First-principles data

* La2C (space group P4/mmm): PBEsol elastic constant C13 37.70 GPa, elastic constant C33 121.5 GPa, elastic constant C44 25.73 GPa, Drude plasma energy (mean over directions) 3.895 eV, Drude plasma energy (in the basal plane) 3.824 eV, Drude plasma energy (along c) 4.034 eV
* Ba2MgSe2I2 (space group I4/mmm): PBEsol elastic constant C13 17.18 GPa, elastic constant C33 56.30 GPa, elastic constant C44 9.37 GPa, Poisson's ratio (Hill average) 0.293, longitudinal speed of sound in a polycrystal 3.265 km/s, transverse speed of sound in a polycrystal 1.767 km/s
* Na2PbCdCl6 (space group R3): PBEsol elastic constant C13 22.13 GPa, elastic constant C33 37.15 GPa, elastic constant C44 11.60 GPa, Poisson's ratio (Hill average) 0.348, longitudinal speed of sound in a polycrystal 3.310 km/s, transverse speed of sound in a polycrystal 1.598 km/s
* Mg2Cd4ZnTe7 (space group R3m): PBEsol elastic constant C13 27.52 GPa, elastic constant C33 67.50 GPa, elastic constant C44 11.96 GPa, Poisson's ratio (Hill average) 0.345, longitudinal speed of sound in a polycrystal 3.362 km/s, transverse speed of sound in a polycrystal 1.636 km/s